Computed values

Au₈Ag₃(100) slab [C2/m], 8.8 Å thick film / hybrid DFT (HSE06) (remark: doubtful: it includes the strain energy of another functional's geometry) / surface energy 1.0 J/m2
ZrNiGa(10-10) slab [P-62m], 5.9 Å thick film / PET-MAD-S 1.6 (machine-learned potential) / surface energy 2.3 J/m2
AgZnGaSe₃(010) slab [Cm], 4.0 Å thick film / DFT (r2SCAN) / electron affinity 3.5 eV
BaSr3S4 [P4/mmm], neutral Sr vacancy (site 2 of 2), 32-atom cell, from the pure elements / DFT-PBEsol / formation energy 7.4 eV
CsGaBiH(11-20) slab [P3m1], 13.6 Å thick film / AM05 / electron affinity 2.2 eV
Zr₅NO₂ [C2/c] / MACE-MPA-0 (machine-learned potential) / formation energy -1.8 eV/atom
Cu3AsS4 [I-42m] / DFT (r2SCAN) / density of states within about 0.4 eV of the Fermi level 0.168 states/eV per atom
full-Heusler Ba₂AuSb(110) slab, 5.7 Å thick film / DFT (r2SCAN) / ionization energy 3.0 eV
Ra2Sn [Fm-3m], (111) surface, 14.7 Å film / DFT (r2SCAN) / ionization energy 2.1 eV
CaLaAuSn [F-43m], neutral Au-on-La antisite defect, 32-atom host supercell, chemical potentials taken from the elemental phases / AM05 (remark: doubtful: it includes the strain energy of another functional's geometry) / formation energy 2.0 eV
MoCoSi [F-43m] / DFT-PBEsol / bulk modulus 224 GPa
Ni₆GaAl₅(010) slab [Cmmm], 12.2 Å thick film / hybrid DFT (HSE06) / density of states within about 0.2 eV of the Fermi level 0.315 states/eV per atom